First-principles data

When an O atom (bonded to 2 In and 2 Zn at 1.97 to 2.15 Å) in amorphous oxide with a metal composition of In:Ga:Zn = 5:1:3 (pristine structure from quench run 6) is calculated with r2SCAN with semicore states (remark: such values missed their lab check; a learned potential made the glass), the electric quadrupole coupling constant C_Q of the O-17 nucleus is 3.59 MHz. We ran DD-PBE0 on HSE06 geometries on Fe_{Hf} in hafnon (HfSiO4) (charge state -2, spin state S = 2, symmetry close to D_2d) and found that its total spin population on the Fe atoms is 3.77 electrons, its total spin population on the Hf atoms is 0.01 electrons, its total spin population on the O atoms is 0.21 electrons and its total spin population on the Si atoms is 0.01 electrons. We ran RPBE//r2SCAN+rVV10 on the etch step (*N)2(*NH)Si(OH) + HF(g) + H2O(g) → (*N)2(*NH)SiF + H2O(g) + H2O(g) (HF replacing OH, with H2O as the proton's relay) on β-Si3N4(0001) surface with 6.0 OH groups and 6.0 NH groups per nm² (cell area 1.50 nm²) (remark: not checked against measurements; the surface is metastable, as it has a lower form) and found that its combined adsorption energy E_ads of both molecules in the pre-reaction complex (negative if favourable) is -0.58 eV and its reaction energy from separated reactants to separated products is -0.41 eV. When C2H2 adsorbed on Al/Cu-terminated η2-CuAl(001) (axes b < c < a) is calculated with RPBE//rev-vdW-DF2 (remark: the same calculation in rev-vdW-DF2 missed its lab check), the adsorption energy E_ads (negative = bound) is -1.59 eV and the energy of formation from CH4(g) and H2(g) is 2.95 eV.